DFT results

With transition-state theory on ωB97M-V//r2SCAN+rVV10 (no better than guessing on published processes), we obtain for the initial uptake of tricarbonyl(trimethylenemethane)ruthenium with no inhibitor on Si0.5Ge0.5(100)-(2×1), with one H on each dimer atom versus amorphous SiO2 with 4.1 OH per nm² (precursor at 10 Pa) (remark: r2SCAN+rVV10 missed its lab check on sticking probabilities; first steps on ideal surfaces, not a film's selectivity; one patch of a glass that a learned potential made; the reference surface relaxed to a lower form; the slab has a lower form; this approach missed its lab check on selectivity; uptake on H-terminated SiGe is rough) a log10 of the uptake rate on H-terminated SiGe over that on SiO2 (150 °C) of -13.2 and a log10 of the uptake rate on H-terminated SiGe over that on SiO2 (250 °C) of -9.5.